First-principles data

- interface-adjacent O vacancy in the SiO2/4H-SiC(1-100) heterostructure, 3.1 Å into the amorphous SiO2 from interface 1, at a site bonded to 2 Si: HSE06 (remark: one site in one model; shallow levels aren't counted) stable charge state across the 4H-SiC band gap 0.00 e